Computed values

SrZnAsI (Pmm2) / GGA-PBEsol / computed minimum direct band gap: 1.428 eV